Simulation summary

Within PBEsol, Al$_3$Gd$_2$LaTe$_6$ (P1) is found to have a cell volume per atom of 26.6 A^3/atom.

Within PBEsol, Sn$_5$InNi$_6$ (R32) is found to have a cell volume per atom of 16.8 A^3/atom.

Ca2HgNBi (P4/mmm) was studied in PBEsol, where its cell volume per atom equals 21.7 A^3/atom.

Sc$_2$MgSe (R-3m) was studied in MS2, where its cell volume per atom equals 23.0 A^3/atom.